First-principles data

r²SCAN molecular dynamics run on adsorbate-free VN(100), recoil ejection of N from the surface, momentum imparted along the outward normal to N lying 0.09 Å below the uppermost atom and held to the surface by 5 N-V bonds, 0.67 nm² surface cell at 0 K (remark: not checked against measurements; r2SCAN probably overstates the slab's magnetism) finished: estimated kinetic energy remaining in the outward motion of N once free of the surface, given a recoil of 8.088 eV = 0.21 eV, estimated kinetic energy remaining in the outward motion of N once free of the surface, given a recoil of 10.37 eV = 2.74 eV